* cubic ordered Mg₀.₂₅Hg₀.₇₅S (space group P-43m): r²SCAN+rVV10 formation energy per atom -0.55 eV atom⁻¹
* Tl2TeS3 (space group Pnma): r²SCAN+rVV10 formation energy per atom -0.28 eV atom⁻¹
* tetragonal calcium lanthanum telluride (CaLa₂Te₄) (space group I-42d): HSE06 hybrid DFT formation energy per atom -1.84 eV atom⁻¹
* monoclinic ScBaNaSi₂O₇ (space group P2₁/m): r2SCAN meta-GGA formation energy per atom -3.20 eV atom⁻¹
* trigonal MgSr₃Sb₂O₉ (space group P-3m1): r2SCAN meta-GGA formation energy per atom -2.54 eV atom⁻¹
* cubic tantalum cobalt germanide (Ta₆Co₁₆Ge₇) (space group Fm-3m): r2SCAN meta-GGA formation energy per atom -0.21 eV atom⁻¹
* popovite (Cu₅O₁₀As₂): HSEsol formation energy per atom -1.01 eV atom⁻¹
* AcGaO3 (space group Pm-3m): r2SCAN meta-GGA formation energy per atom -2.96 eV atom⁻¹
* hexagonal Sc₂GeN (space group P6₃/mmc): r²SCAN+rVV10 formation energy per atom -1.49 eV atom⁻¹
* monoclinic strontium vanadium oxide (Sr₄V₄O₁₁) (space group Pm): r²SCAN+U+rVV10 formation energy per atom -2.89 eV atom⁻¹
* trigonal ZrP₂O₆F₂ (space group P-3m1): HSE06+D3 formation energy per atom -2.88 eV atom⁻¹
* cubic copper(II) sulfide (space group F-43m): r²SCAN+rVV10 formation energy per atom -0.28 eV atom⁻¹; vs measured: CuS (hexagonal, P63/mmc): formation enthalpy -53 kJ/mol
* alpha-CrSr₂O₄: r²SCAN+U formation energy per atom -2.79 eV atom⁻¹
* monoclinic ZnC₅PO₃NH₆Cl₂ (space group P2₁/c): r²SCAN+D4 formation energy per atom -0.73 eV atom⁻¹
* trigonal titanium vanadium carbide (Ti₂VC₃) (space group P-3m1): r2SCAN meta-GGA formation energy per atom -0.84 eV atom⁻¹
* hexagonal rubidium manganese vanadium oxide (RbMnVO₄) (space group P6₃): r²SCAN+rVV10 formation energy per atom -2.42 eV atom⁻¹
* rhombohedral potassium gold arsenide (K₃Au₃As₂) (space group R-3m): r²SCAN+rVV10 formation energy per atom -0.54 eV atom⁻¹
* orthorhombic TiW intermetallic (space group Cmmm): r2SCAN meta-GGA formation energy per atom 0.01 eV atom⁻¹
* monoclinic Sr₂CN₂Cl₂ (space group C2/m): r2SCAN meta-GGA formation energy per atom -1.82 eV atom⁻¹
* tetragonal rubidium nickel arsenide (RbNiAs) (space group P4/nmm): r2SCAN meta-GGA formation energy per atom -0.39 eV atom⁻¹
* monoclinic palladium vanadium oxide (Pd₂V₈O₁₅) (space group C2/c): r2SCAN meta-GGA formation energy per atom -2.21 eV atom⁻¹
* rhombohedral Fe₅SiO₈ (space group R3m): r²SCAN+U formation energy per atom -1.89 eV atom⁻¹
* X2-scandium oxyorthosilicate: r2SCAN meta-GGA formation energy per atom -3.56 eV atom⁻¹
* Ti2Pd2Au (space group Cmcm): r2SCAN meta-GGA formation energy per atom -0.58 eV atom⁻¹
* monoclinic Ti₈Nb intermetallic (space group C2/m): r2SCAN meta-GGA formation energy per atom 0.03 eV atom⁻¹
* orthorhombic barium strontium oxide (BaSr₂O₃) (space group Immm): r2SCAN meta-GGA formation energy per atom -2.85 eV atom⁻¹
* Ba3Nb5O15 (space group P4/mbm): r2SCAN meta-GGA formation energy per atom -3.12 eV atom⁻¹
* monoclinic C₅H₈S₂ (space group P2₁/c): r²SCAN+D4 formation energy per atom 0.01 eV atom⁻¹
* Mg5Se4S (space group I-4): r2SCAN meta-GGA formation energy per atom -1.50 eV atom⁻¹
* orthorhombic VCo₅ intermetallic (space group Cmmm): r2SCAN meta-GGA formation energy per atom 0.00 eV atom⁻¹
* orthorhombic barium indium oxide (Ba₄In₆O₁₃) (space group Iba2): DFT (PBEsol) formation energy per atom -2.01 eV atom⁻¹
* stannite copper magnesium tin sulfide: HSEsol formation energy per atom -0.75 eV atom⁻¹